DFT results

compound  symmetry  system  theory  enthalpy of formation [eV per atom]  measured
RhPdAs  P4/nmm  -  DFT-r2SCAN  -0.49  -
Ir2O7Ru  C2221  -  r2SCAN+rVV10  -0.95  -
Al2O7SiSr2  P21  -  DFT-r2SCAN  -3.33  Al2O7SiSr2 (P-421m): formation enthalpy = -3.4035 eV/atom (298 K)
BMo3N5  P-1  -  DFT-r2SCAN  -0.59  -
CoIrMnSi  F-43m  -  DFT-r2SCAN  -0.29  -
litharge (OPb)  -  -  r2SCAN+rVV10  -1.27  formation enthalpy = -219 kJ/mol (litharge, 298 K)
CoF7Mo  P-1  -  r2SCAN+U+rVV10  -2.48  -
CrMoTi2  Cmmm  -  DFT-r2SCAN  0.05  -
Be2GeN2O  Cmc21  -  DFT-r2SCAN  -1.45  -
Cu2FPSe4  I4/mmm  -  r2SCAN+rVV10  -0.30  -
Cu3MoO3  C2/m  no spin  DFT-r2SCAN  -1.15  -
CuNiSi2  Pmmn  -  DFT-r2SCAN  -0.27  -
CoMn3  Cmcm  -  DFT-r2SCAN  -0.11  -
pyrochlore O7Os2Y2  -  -  DFT-HSE06  -2.23  -
cubic HfO2  Fm-3m  -  DFT-r2SCAN  -3.72  HfO2 (phase not stated): formation enthalpy = -271 kcal/mol, or -3.92 eV/atom (298 K)
GeNi  P213  -  DFT-r2SCAN  -0.08  -
LiN4Nb2Ta  Pnn2  -  DFT-r2SCAN  -1.39  -
BaF12Mn4  P4/mmm  -  DFT-r2SCAN  -3.11  -
Ca2OSe  C2/m  -  DFT-r2SCAN  -2.61  -
CrO4W  P-421m  -  r2SCAN+U  -2.26  -
NiO5Si2  Pbcm  -  r2SCAN+U  -2.60  -
SbTe4Ti  P3  -  r2SCAN+rVV10  -0.43  -
La2O5Sn  Pccn  -  r2SCAN+rVV10  -3.11  -
CdCuO2  I41/amd  -  DFT-r2SCAN  -0.93  -